Calculated properties

GGA-PBEsol predicts that tetragonal Nb4VGe3 (101) [I4/mcm] (11.2 Å film) has a surface energy of 2.22 J/m².
r²SCAN+rVV10 predicts that tetragonal CoNiCu3 (110) [I4mm] (5.3 Å film) (remark: doubtful: it includes the strain energy of another functional's geometry) has a surface energy of 2.34 J/m².
r2SCAN meta-GGA predicts that trigonal Rh2Ga2Ge (10-10) [P-3m1] (10.7 Å film) has a surface energy of 1.51 J/m².
r2SCAN meta-GGA predicts that trigonal CaSnTeO6 (11-20) [P312] (10.6 Å film) has a surface energy of 1.47 J/m².
PET-OMAD-S (machine-learned potential) gives rhombohedral KLi2AsBr6 (11-20) [R-3] (6.7 Å film) a surface energy of 0.11 J/m².
WC predicts that monoclinic KScTi2O6 (001) [C2/c] (8.8 Å film) (remark: doubtful: it includes the strain energy of another functional's geometry) has a surface energy of 0.79 J/m².
r²SCAN+SOC gives the (110) surface of MgHfIr2 [P4/mmm] (4.5 Å film) (remark: doubtful: it includes the strain energy of another functional's geometry) a surface energy of 1.98 J/m².
HSE06 hybrid DFT gives the (110) surface of MgSc2Zn [P4mm] (6.6 Å film) (remark: doubtful: it includes the strain energy of another functional's geometry) a surface energy of 1.08 J/m².